Crystal; Symmetry; System; Theory; Remark; Result
non-crystalline In-Zn oxide of metal composition In:Zn = 2:1; -; "In atom (bonded to 5 O; 3.87 Å from the defect) at an O vacancy holding one H (charge -1; as H on metal; the missing O was bonded to 3 In and 1 Zn; nearest metals In at 1.8 Å, In at 2.0 Å, Zn at 2.1 Å, In at 3.2 Å and In at 3.4 Å)"; HSE06 on r²SCAN geometries; "such values missed their lab check, which had only other elements; a learned potential made the glass; it may ionize in a larger cell; metals trap two of the electrons, and in HSE06 such forms are almost never as stable as charge +1; includes a lasting rearrangement of the glass"; quadrupole coupling constant C_Q of ¹¹⁵In 248 MHz
clean ruthenium (0001) versus OH-terminated amorphous SiO2 (4.1 OH/nm²); -; "initial uptake of tricarbonyl(trimethylenemethane)ruthenium after the inhibitor acetylacetone (enol) (100 Pa; a layer with a one-molecule gap in each cell wherever it stays), under 10 Pa of precursor"; transition-state theory on rev-vdW-DF2//r²SCAN+rVV10 (no better than guessing on published processes); "this method missed its lab check on sticking probabilities; first steps on ideal surfaces, not a film's selectivity; one patch of a glass that a learned potential made; the limits are for a further step that takes 1 s or no time; the reference surface relaxed to a lower form; the slab has a lower form; this approach missed its lab check on selectivity; uptake on Ru(0001) is rough"; "log10 uptake-rate ratio, Ru(0001) over SiO2, at 250 °C (lower bound) 6.0; log10 uptake-rate ratio, Ru(0001) over SiO2, at 350 °C (lower bound) 5.2; upper estimate of log10 of the uptake rate on Ru(0001) relative to SiO2 at 250 °C 8.4; upper estimate of log10 of the uptake rate on Ru(0001) relative to SiO2 at 350 °C 9.2"
dimerized (100) face of Si0.5Ge0.5 (2×1 reconstruction, every dimer atom singly H-terminated); -; reaction Ru(tmm)(CO)3 → Ru(tmm)(CO)2* + CO (Ru(tmm)(CO)3 = tricarbonyl(trimethylenemethane)ruthenium), 1.22 nm² slab cell, gas phase at 10 Pa; transition-state theory on ωB97M-V//r²SCAN+rVV10; "r2SCAN+rVV10 missed its lab check on sticking probabilities; one random arrangement of the alloy; with estimated vibrations"; "log10 of the net rate per site in s⁻¹ at 150 °C, for this reaction in the absence of competing ones -17.0; log10 of the net rate per site in s⁻¹ at 250 °C, for this reaction in the absence of competing ones -13.9; log10 of the net rate per site in s⁻¹ at 350 °C, for this reaction in the absence of competing ones -11.8; log10 of the net rate per site in s⁻¹ at 450 °C, for this reaction in the absence of competing ones -10.2"
the gas-phase dissociative electron attachment e⁻ + TiClI → TiI⁻ + Cl; -; -; CCSD(T)//ωB97X-D3(BJ); not checked against measurements; thermodynamic threshold (T = 0 K) 3.71 eV
P substituted at the Ta position in non-crystalline TaN; -; averaged over sites; RPBE on r²SCAN geometries; "not checked against measurements; a learned potential made the glass; some hops don't start from their lowest state; sites were chosen for an easy hop of the host's atom"; migration barrier into a neighboring Ta vacancy 0.58 eV
reaction Al(acac)I* → AlI* + acac* on Al-terminated θ-CuAl2(001); -; acac: acetylacetonate; harmonic transition-state theory on r²SCAN+rVV10//rev-vdW-DF2; "the same calculation in rev-vdW-DF2 missed its lab check on barriers; the surface itself rearranges"; "log10 of the forward rate constant in s⁻¹ at 200 °C 0.0; log10 of the forward rate constant in s⁻¹ at 300 °C 2.2; log10 of the forward rate constant in s⁻¹ at 400 °C 3.8; log10 of the reverse rate constant in s⁻¹ at 300 °C, per site at unit coverages 6.1"
the gas-phase ion-pair formation e⁻ + CuCl(N2) → Cu(N2)⁺ + Cl⁻ + e⁻; -; -; CCSD(T)//ωB97X-D3(BJ); not checked against measurements; thermodynamic threshold (T = 0 K) 8.04 eV
fcc Ir; Fm-3m; -; PBEsol + Boltzmann transport with electron-phonon scattering; the same calculation in r2SCAN missed its lab check on Hall coefficients for a constant mean free path; "normal Hall coefficient at 295 K (low field, negative for n-type conduction) 0.405 ×10⁻¹⁰ m³/C; phonon-limited Hall mobility μH at 295 K 9.5 cm²/Vs"
Co; P63/mmc; free-standing 0.43 nm thick (10-10) film, 4 atomic layers, both faces Co-terminated and cut 0.71 Å above the next layer; RPBE on rescaled PBEsol geometries; this method missed its lab check on elements' work functions; work function 4.53 eV
hydroxylated bixbyite In2O3(111) surface with 3.4 bridging OH/nm²; -; "gain peak (mostly the symmetric C-H stretch of CH3 bonded to Si; the lower in wavenumber of 2 such) in the infrared difference spectrum (after less before, reacting groups only, field normal to the surface, 20 cm-1 line width) of the step O-H* + SiMe3(NMe2) → O-SiMe3* + HNMe2, supercell cross-section 1.8 nm²"; r²SCAN+rVV10; "such values missed their lab check in r2SCAN+rVV10; noisy force constants; the product may have lower forms"; harmonic vibrational frequency 2966 cm^-1
a-InGaZnO4 (cooling rate 3 K/ps); -; O atom (bonded to 3 In and 1 Ga at 1.92 to 2.42 Å), defect-free, melt-quenched sample 7; r2SCAN; "such values missed their lab check; a learned potential made the glass"; "¹⁷O QCC (C_Q) -2.91 MHz; η (EFG) 0.31"
clean (111) face of CoSi2 exposing a Si-Co-Si triple layer; -; reaction H2 → H* + H*, 1.10 nm² slab cell, gas phase at 10 Pa; transition-state theory on rev-vdW-DF2//r²SCAN+rVV10; r2SCAN+rVV10 missed its lab check on barriers; "Arrhenius Ea of the reaction from the adsorbed state at 250 °C 0.46 eV; common logarithm of the forward reaction rate coefficient (per second, from the adsorbed state) at 250 °C 6.6; base-10 logarithm of the reverse rate coefficient in s⁻¹ at 250 °C 6.5; log10 of the reactive sticking coefficient at 250 °C -4.6"